DFT results

| formula | space group | system | functional | remark | result |
|---|---|---|---|---|---|
| aluminum (Al) | No. 225 | (111) cleavage with C occupying interstitial sites on the fracture plane, 3.63 C atoms/nm² (1 per 4 primitive surface cells), charge-neutral supercell, cleaved between atomic layers 2.30 Å apart | DFT (r2SCAN) | - | rigid decohesion energy at an opening of 2.2 Å 1.975 J m-2; decohesion energy for complete rigid separation 2.247 J m-2 |
| gas-phase silylation SiH(N(CH3)2)3 + SiH4 → CH3N(CH3)SiH(SiH3)N(CH3)CH3 + HN(CH3)2 | - | - | PBE0-D3(BJ)//ωB97X-D3(BJ) | not checked against measurements | activation enthalpy at 298 K relative to the separated reactants on the singlet surface 162.7 kJ/mol |